{"compound": "0.25 ML O(fcc)/Ir(111)-(2×2)", "system": "C atom (bonded to N and 3 C) of intact adsorbed tBuNH2, coverage = 0.98/nm2", "method": "r2SCAN ΔSCF on r2SCAN+rVV10 geometries", "remark": "its lab check passed, but had no case like this", "BE(C 1s) relative to the Fermi edge with single-line experimental calibration [eV]": 285.81}
{"compound": "germanium (100) surface, initially bare with p(2×2) buckled dimers, with 9.4 × 10¹⁴ I atoms/cm² adsorbed", "system": "reaction HI(g) → I(surface) + 1/2 H2(g), surface unit cell of 1.28 nm²", "method": "RPBE//r2SCAN+rVV10", "remark": "r2SCAN+rVV10 missed its lab check on metals; a rebuilt layer, which a real surface needn't reach", "mean differential reaction energy over the range from zero to this coverage [eV]": -0.61}
{"compound": "reaction Ni(EtCp)2* → Ni(EtCp)* + (EtCp)* on Al/Ni-terminated NiAl(110) precovered with 7.3 CH3 per nm²", "system": "1.64 nm² surface supercell", "method": "rev-vdW-DF2", "remark": "this method missed its lab check on clean surfaces' barriers; the barrier may be too high, as the path starts above the reactants' lowest state; a lower path, on which other bonds change too, may exist; the clean surface's value is doubtful", "ΔΔE_TS (covered − clean, each vs. gas phase) [eV]": 2.05}
{"compound": "hydroxylated (-111)-oriented monoclinic HfO2 surface with 2.3 × 10¹⁴ terminal and 2.3 × 10¹⁴ bridging OH per cm²", "system": "band of the bend of CH bonded to two C (mixed with the C-C stretch of CH bonded to two C; the 2nd highest in wavenumber of 9 such; one mode per cell) at the reacting site after the step OH* + aniline → NHPh* + H2O, 1.3 nm² supercell", "method": "rev-vdW-DF2", "remark": "such values missed their lab check in r2SCAN+rVV10; the product may have lower forms", "harmonic frequency [cm⁻¹]": 1435}
{"compound": "the reaction WCl6(g) + 3 HCOOH(g) → W(s) + 3 CO2(g) + 6 HCl(g)", "method": "r2SCAN+rVV10//rev-vdW-DF2", "remark": "this method missed its lab check, putting depositions too far uphill", "ΔE_rxn (electronic) [eV]": 1.36, "reaction free energy at 200 °C with each gas at 1 bar [eV]": -2.35, "reaction free energy at 300 °C with each gas at 1 bar [eV]": -3.01, "reaction free energy at 400 °C with each gas at 1 bar [eV]": -3.66}
{"compound": "Al(C2H5)2(acac) adsorbed on Al/Ru-terminated RuAl(110)", "system": "acac: acetylacetonate", "method": "detailed balance with unit sticking on rev-vdW-DF2", "remark": "this method missed its lab check on binding energies", "common logarithm of the desorption rate coefficient k_des in s⁻¹ at 200 °C": -5.9, "common logarithm of the desorption rate coefficient k_des in s⁻¹ at 300 °C": -1.2, "common logarithm of the desorption rate coefficient k_des in s⁻¹ at 400 °C": 2.0}
{"compound": "amorphous Si40O70 cell representing SiOₓ at x = 1.75", "system": "reaction Si-Si + HBr → Si-Br + H-Si of one molecule with one Si-Si bond, single reaction site chosen for low E_TS, 2.32 Å bond, first shell of attacked Si: 3 O and 1 Si, of leaving Si: 3 O and 1 Si, θ at the leaving atom = 104°, 114° and 115° relative to the bond", "method": "transition-state theory on r2SCAN+rVV10", "remark": "not checked against measurements; the glass is a bond-switching model; other bonds change too; no tunnelling or back reaction", "log10 of the frequency factor in s⁻¹ at 900 °C, zero-point term included": 12.0}
{"compound": "Se-site-doped 2H-WSe2 (P63/mmc) with an atomic ratio Br/(Se + Br) of 1% (3.2×10²⁰ cm⁻³)", "system": "periodically doped bulk layered solid, neutral dopants, cell held at the pristine r2SCAN+rVV10 size and shape, no spin-orbit interaction", "method": "TASK on r2SCAN+rVV10 geometries", "remark": "not checked against measurements; its carriers are neither clearly free nor bound; the conduction band edge is ill-defined", "energy shift upon doping of the lowest majority-spin level of the split conduction band minimum [eV]": -0.093, "share of spectral weight held by the lowest level resulting from the splitting of the majority-spin CBM [%]": 62, "ΔE on doping (2nd-lowest sublevel of the split CB edge, majority spin) [eV]": 0.015, "spectral weight of the second-lowest component of the split conduction band edge, spin majority [%]": 28}
{"compound": "surface reaction SiCl4* → SiCl3* + Cl* on silicon-terminated NiSi2(111) precovered with 5.2 CH2CHCH2/nm²", "system": "1.15 nm² surface supercell", "method": "harmonic transition-state theory on optB88-vdW//rev-vdW-DF2", "remark": "the same calculation in rev-vdW-DF2 missed its lab check on clean surfaces' barriers; the layer has a lower arrangement that the search missed; the surface itself rearranges; the search may have missed a lower arrangement of the layer; the barrier may be too low, as DFT didn't follow the whole path; may be too fast, as any rise to the separated fragments isn't counted", "log10 γ (reaction probability per gas-phase collision with the surface, no blocking by the layer, 300 °C)": -16.8}
{"compound": "amorphous InGaZnO4 of low density (5.53 g/cm³)", "system": "O atom (bonded to 1 In and 2 Ga; 2.86 Å from the defect) at an O vacancy with one H 3.2 Å away (charge -1; as H on metal; the missing O was bonded to 3 In and 1 Ga; the metals nearest to the vacant site are Zn at 1.4 Å, In at 1.8 Å, In at 2.3 Å, Ga at 3.0 Å and Ga at 3.5 Å)", "method": "LAK on r2SCAN geometries", "remark": "such values missed their lab check; a learned potential made the glass; metals trap two of the electrons, and in HSE06 such forms are almost never as stable as charge +1; includes a lasting rearrangement of the glass", "C_Q(¹⁷O) [MHz]": 3.49}
{"compound": "amorphous In-Zn-O with In:Zn = 2:1", "system": "O atom (bonded to 4 In at 2.11 to 2.33 Å), quenched sample no. 3, free of defects", "method": "r2SCAN with semicore states", "remark": "such values missed their lab check; a learned potential made the glass; the sign means little, as η is near 1", "C_Q(¹⁷O) [MHz]": 2.22}
{"compound": "bare Rh(111) surface", "system": "Cl atom (bonded to P, and to Rh of the surface) of intact adsorbed PCl3, coverage = 1.01/nm2", "method": "r2SCAN on r2SCAN+rVV10 geometries", "remark": "at best metastable, as a reacted form is lower", "Cl Bader charge (ground state) [e]": -0.44, "Bader charge on Cl in the core-hole state, including the charge of the hole [e]": 0.01, "Bader electron gain ΔN of the adsorbate in response to core ionization (overestimates the transferred charge)": 0.74}
{"compound": "zinc-blende CdTe", "space_group": "F-43m", "system": "As on Te's site next to a vacancy of Cd, in its lowest form at each charge", "method": "r²SCAN", "remark": "not checked against measurements", "lowest principal elastic dipole moment at charge -2 and E_F = E_v (positive sign: defect expands the lattice) [eV]": -9.8, "intermediate principal value of the elastic dipole tensor (positive = expansive) for charge state -2, Fermi level at the VBM [eV]": -8.0, "elastic dipole tensor, max. principal value (q = -2, E_F at VBM, > 0 for expansion) [eV]": -8.0}
{"compound": "OH-terminated α-Al2O3(0001) with 15.3 bridging OH nm⁻²", "system": "band of the Al-O stretch of OH bonded to two Al and Mo (mixed with the Al-O stretch of O bonded to two Al and Mo; one mode per cell) at the reacting site after the step O-H* + O-MoF5* → (O)2MoF4* + HF (earlier: MoF6 binds at O-H and loses F as HF), 1.4 nm² supercell", "method": "rev-vdW-DF2", "remark": "not checked against measurements; the product may have lower forms; less sure, as it couples to atoms that were held", "IR intensity per cell from the dynamic dipole normal to the surface [km/mol]": 14}
{"compound": "wet-etch step in which aqueous OH⁻ breaks the Si-Ge bond of the SiGe cluster model SiF3-Ge(SiH3)3", "system": "3 added explicit waters, c(etchant) = 1 mol/L, along the associative path", "method": "r2SCAN-D4/SMD//B3LYP-D4", "remark": "this method missed its lab check; rough, as its top isn't a saddle; ωB97M-V's barriers for Ge and SiGe are far above those from measured etch rates", "ΔG‡ at 25 °C (maximum rise in G from the reactants or any prior minimum) [kJ mol⁻¹]": 33.2, "common logarithm of the transition-state theory (TST) rate per bond per second in 1 molar etchant at 25 °C": 7.0}
{"compound": "Ti(CH3)Br3···In(CH3)2Br product complex formed by gas-phase ligand exchange between TiBr4 and In(CH3)3", "system": "singlet state", "method": "PW6B95-D3(BJ)//ωB97X-D3(BJ)", "remark": "not checked against measurements", "relative enthalpy ΔH at 298 K (isolated reactants taken as zero) [kJ mol⁻¹]": -75.2}
{"compound": "sulfur at the coincidence-lattice interface between the (110) face of Mo and the (0001) face of Ti", "system": "energetically most stable site, one solute per 1.05 nm², matched 15:14 in surface cells, 0.4° rotated, Ti at 1.4% and -0.6% strain", "method": "r²SCAN", "remark": "an idealized interface, with no sites tried inside the Ti; the partner has distorted; a lower, rearranged form isn't counted", "solute-to-nearest-Ti distance for the S solute [Å]": 2.36, "solute-to-nearest-Mo distance for the S solute [Å]": 2.45, "Hirshfeld magnetic moment of the S solute [Bohr magnetons]": 0.01, "Voronoi cell volume of the S solute [Å³]": 13.0}
{"compound": "reaction Mo((CH3)3CN)2(N(CH3)2)2* → Mo((CH3)3CN)2(N(CH3)2)* + N(CH3)2* on Si-terminated Mo3Si(110)", "method": "RPBE//rev-vdW-DF2", "remark": "the barrier may be far too high, as the path may not begin at the reactant's lowest pose; the reactant is unbound in this method, so this means little", "reaction barrier measured from the adsorbed reactant [eV]": 0.41}
{"compound": "N on Ge's site with added H near the interface of pseudomorphic Si0.5Ge0.5 on Si(001)", "system": "located in Si0.5Ge0.5, interface 1 at a distance of 3.1 Å", "method": "r²SCAN", "remark": "one site in one model; one charge is only metastable; the passivant doesn't stay bonded at the defect; the same calculation in HSE06 missed its lab check", "Fermi level position above the Si0.5Ge0.5 VBM where the stable charge state changes between -1 and -2 [eV]": 0.94}
{"compound": "(2×1)-reconstructed Si(100) surface with each dimer atom capped by a single Br", "system": "etch step (*Si)SiBr3 + Cl2(g) → *SiCl + SiBr3Cl(g) (Cl2 breaking the last Si-Si back bond; once the site has reacted with 2 Br2), 1.18 nm² supercell", "method": "r2SCAN+rVV10", "remark": "includes the strain of a crowded layer; may include the relief of strain in an etched pit", "change in outward dipole moment per cell after the reaction step and removal of any gaseous product, relative to the surface before the step [e Å]": 0.10}
{"compound": "Hf at the Cu/α-Al2O3 coincidence phase boundary, (111) plane of Cu against the Al-terminated (0001) plane of α-Al2O3", "system": "most stable interstitial site, one solute atom per 0.72 nm², matched at 13:4 surface cells, rotated by 13.9°, Al2O3 strained by -4.2% and -4.2%", "method": "r²SCAN", "remark": "not checked against measurements; an idealized interface, with no sites tried inside the Al2O3; the cell's two interfaces act on each other across the thin layer", "segregation energy relative to a substitutional site in bulk Cu (negative = favorable segregation) [eV]": -1.18}
{"compound": "bismuth at the coincidence-lattice interface between the (110) face of Mo and the (0001) face of Ru", "system": "one solute per 1.05 nm² of interface, lattice-matched at 15:16 surface cells with a 24.7° twist, mismatch strain of 3% and 0.9% taken up by Ru", "method": "RPBE", "remark": "the same calculation in r2SCAN missed its lab check; an idealized interface, with no sites tried inside the Ru", "Rice-Wang embrittlement energy per solute atom, signed negative for embrittlers and positive for cohesion enhancers, solute ending up on the Ru fracture surface [eV]": -3.19}
{"compound": "CHCHCCC adsorbed on Co/Si-terminated CoSi2(110)", "method": "RPBE//rev-vdW-DF2", "remark": "the same calculation in rev-vdW-DF2 missed its lab check", "formation energy with CH4(g) and H2(g) as reference states [eV]": 7.79}
{"compound": "SiO2(101) (α-cristobalite, 4.9 single silanols/nm²)", "system": "band of the torsion of OH bonded to Si (mixed with the bend of MoH bonded to two N and O; the 2nd highest in wavenumber of 3 such; one mode per cell) at the reacting site after the step O-Mo(NMe2)3* → O-MoH(NMe2)2* + MeN=CH2 (earlier: Mo(NMe2)4 binds at O-H and loses NMe2 as HNMe2), 1.6 nm² supercell", "method": "GGA-PBEsol", "remark": "such values missed their lab check in r2SCAN+rVV10; the product may have lower forms", "harmonic frequency [cm⁻¹]": 552}
{"compound": "GaP (gallium(III) phosphide)", "system": "substitutional N impurity at the P site neighboring the H interstitial (N_P–H_i), charge -1, C2v symmetry, local vibrational mode: the 2nd highest of 6", "method": "HSE06 at r2SCAN's lattice", "remark": "the cell may be too small", "harmonic frequency calculated in the 64-atom host supercell with one k-point [cm⁻¹]": 1152}
{"compound": "GaN (gallium(III) nitride)", "system": "substitutional Mn impurity at the Ga site neighboring a native N interstitial (Mn_Ga–N_i), charge -1, spin 2, about Cs symmetry, nucleus: N with 1 N at 1.41 Å, 2 Ga at 1.85 to 2.02 Å and 1 Mn at 1.92 Å, part of the defect, 1.92 Å from the atom with the most spin, mean of 2 alike", "method": "DD-PBE0 on HSE06 geometries", "a_iso(¹⁴N) [MHz]": -0.62, "dipolar hyperfine coupling T of ¹⁴N (A∥ = A_iso + 2T) [MHz]": -1.81, "e²Qq/h (¹⁴N) [MHz]": 3.58, "integrated spin magnetization in the atom's Voronoi volume [electrons]": -0.091}
{"compound": "gaseous CrO2(NEtMe)2", "system": "name: bis(ethylmethylamido)dioxochromium", "method": "binary-encounter-Bethe (BEB) theory on Hartree-Fock orbitals with an ωB97M-V threshold", "remark": "not checked against measurements; its ionization threshold is unsure", "ionization rate constant K_iz for Maxwellian electrons at T_e = 2 eV [m³/s]": 5.8e-16, "ionization rate constant K_iz for Maxwellian electrons at T_e = 3 eV [m³/s]": 4e-15, "ionization rate constant K_iz for Maxwellian electrons at T_e = 5 eV [m³/s]": 2.6e-14, "ionization rate constant K_iz for Maxwellian electrons at T_e = 10 eV [m³/s]": 1.5e-13}
{"compound": "gaseous Ta(CF3)F4", "system": "name: tetrafluoro(trifluoromethyl)tantalum", "method": "binary-encounter-Bethe (BEB) theory on G0W0 levels//ωB97X-D3(BJ)", "remark": "not checked against measurements", "ionization rate constant K_iz for Maxwellian electrons at T_e = 2 eV [m³/s]": 3.5e-17, "ionization rate constant K_iz for Maxwellian electrons at T_e = 3 eV [m³/s]": 5.6e-16, "ionization rate constant K_iz for Maxwellian electrons at T_e = 5 eV [m³/s]": 6.4e-15, "ionization rate constant K_iz for Maxwellian electrons at T_e = 10 eV [m³/s]": 5.2e-14}
{"compound": "β-Si3N4(0001) with 6.0 NH2 and 6.0 NH per nm²", "system": "band of the antisymmetric Si-N stretch of NH bonded to two Si (one mode per cell) at the reacting site before the step N-H* + Si(nPr)Cl3 → N-Si(nPr)Cl2* + HCl, 1.5 nm² cell", "method": "GGA-PBEsol", "remark": "not checked against measurements; less sure, as it couples to atoms that were held", "IR intensity per cell from the dynamic dipole normal to the surface [km/mol]": 2.6}
{"compound": "polar o-ZrO2 co-doped on the cation sublattice with La (3.12%) and V (3.12%)", "system": "mechanically free, single SQS configuration Zr30LaVO64, uniform polarization flip, spacer layers turn polar and polar layers turn into spacers", "method": "DFT-LDA", "remark": "not checked against measurements", "barrier height for polarization switching [meV per formula unit]": 20.1, "energy of the switched state relative to the initial state, with the dopant sites unchanged [meV per formula unit]": -2.4, "½ΔP on switching, c-axis component [μC/cm2]": 51.5}
{"compound": "bare, unpassivated NiSi(010) (space group No. 62, Pnma setting, b shortest)", "system": "surface Ni atom (bonded to H and 5 Si, and to Si of the adsorbate; 0.2 Å above the adsorbate-free surface's top heavy atom) beside intact adsorbed SiH2(NEt2)2, coverage = 0.44/nm2", "method": "r2SCAN ΔSCF on r2SCAN+rVV10 geometries", "remark": "its lab check passed, but had no case like this; the thin slab distorts; the surface is metastable, as it has a lower form", "ΔE_B(Ni 2p3/2) relative to the substrate line [eV]": -0.54, "initial-state part of BE(Ni 2p3/2) − BE(substrate Ni 2p3/2) [eV]": -0.34, "relaxation contribution to the Ni 2p3/2 chemical shift with respect to the substrate peak [eV]": -0.20}
{"compound": "(0001) face of ruthenium with 25% of its hcp hollows filled by oxygen in a 2×2 superstructure", "system": "C atom (bonded to H and 2 C, and to Ru of the surface; C-C 1.44 to 1.45 Å, C-surface Ru 2.40 Å) of intact adsorbed CpH, coverage = 0.99/nm2", "method": "PBEsol ΔSCF on r2SCAN+rVV10 geometries", "remark": "its lab check passed, but had no case like this; a bond of the surface opens", "BE(C 1s) relative to the Fermi edge with single-line experimental calibration [eV]": 284.42}